DFT results

hybrid DFT (HSE06) run on CaBi2F8 (space group No. 139), (100) slab, 8.4 Å thick layer finished: electron affinity = 3.36 eV
DFT (LDA) run on Sr2Cu2ZnO2Se2 (space group No. 139), (100) slab, 4.0 Å thick layer finished: electron affinity = 2.85 eV
hybrid DFT (HSE06) run on NaLi2CrO4 (space group No. 121), (100) slab, 5.0 Å thick layer finished: electron affinity = 3.17 eV
DFT (LDA) run on Tl2HfSe3 (space group No. 11), (010) slab, 5.9 Å thick layer finished: electron affinity = 3.93 eV
vdW-DF-cx run on GaAl4AsSb4 (space group No. 160), (11-20) slab, 8.6 Å thick layer finished: electron affinity = 4.17 eV
hybrid DFT (HSE06) run on HfS2, Nb substituting for Hf in a sheet, 1 in 16 (remark: doubtful) finished: electron affinity = 5.33 eV
DFT-PBEsol run on SrTeF6 (space group No. 12), (100) slab, 13.4 Å thick layer finished: electron affinity = 2.74 eV
DFT-PBEsol run on CdHg2ZnS4 (space group No. 121), (100) slab, 8.6 Å thick layer finished: electron affinity = 5.23 eV
TASK run on ScAsSe (space group Pnma), (001) surface, 13.6 Å film finished: electron affinity = 4.13 eV
DFT-PBEsol run on RbKAuAs (space group No. 40), (110) slab, 4.9 Å thick layer finished: electron affinity = 2.19 eV
DFT (LDA) run on SnPo (space group F-43m), (110) surface, 5.1 Å film finished: electron affinity = 3.90 eV
EV93 run on GaNbO4 (space group P2/c), (010) surface, 16.7 Å film finished: electron affinity = 3.62 eV